Calculations on Nb3C2 (Fddd) with r²SCAN yield a modulus of rigidity of 120 GPa, a Young's modulus of 308 GPa, a lateral contraction ratio ν of 0.28, a density of 7.66 g/cm3, a bulk modulus of 236 GPa and an A_U of 0.09.

With r2SCAN+rVV10, we obtain for RbCeMnS3 (Cmcm) an average net Bader charge per Rb atom of 0.83 e, an average net Bader charge per Ce atom of 1.86 e, an average net Bader charge per Mn atom of 1.12 e and an average net Bader charge per S atom of -1.27 e.